Computed values

Compound; Space group; System; experimental value; Theory; Remark; Result
InGaAlN3; P3m1; ε_[0001] = +1%, uniaxial; -; PET-OMAD-S (machine-learned potential); -; "energy relative to the unstrained cell 1.177 meV/atom; uniaxial stress, positive in tension 3.057 GPa"
Fr2MnI2Cl4; I4/mmm; biaxially strained by -0.5% in the (001) plane; -; HSEsol; -; volume 32.8 Å³/atom
Hf3TaRh4; Cm; -; -; optB88-vdW; doubtful: it includes the strain energy of another functional's geometry; formation energy -0.77 eV/atom
AcInSe2; P21/m; -; -; PBEsol; -; electron effective mass 0.44 m_e
Sr2CdPSb; Cmc21; at the lattice parameters of Sr2CdAsSb; -; r2SCAN; without LO-TO splitting; highest zone-center phonon 225 cm-1
ordered SiS0.5Te1.5; Cm; -; -; HSE06+D3(BJ); -; electron effective mass 0.41 m_e
CrVO4-type InPO4; Cmcm; -; band gap 4.5 eV (orthorhombic); M05-2X; -; calculated band gap 8.20 eV
BeZnTe2; P-4m2; +1.5% uniaxial strain along [001]; -; HSE06+BSE; -; refractive index at 589 nm with excitons 3.167
Sc2ZrZn; P4/mmm; -; -; r2SCAN; -; "lattice constant a 3.239 Å; lattice constant c 8.082 Å; density 4.828 g/cm³; mean distance to the nearest neighbour 2.981 Å"
LaAg2Sn2; I4/mmm; -; -; PBEsol; without LO-TO splitting; highest zone-center phonon 199 cm-1
Ga3NAs2; P3m1; -1.2% biaxial strain in the (10-10) plane; -; r2SCAN; -; volume 18.6 Å³/atom
HgZn3S2Te2; P3m1; -; -; r2SCAN+SOC; -; volume 25.4 Å³/atom